{"compound": "rhombohedral Al5P2As2Sb(11-20)", "space_group": "R3m", "system": "d_slab = 4.0 Å", "method": "DFT (r2SCAN)", "electron affinity [eV]": 3.6}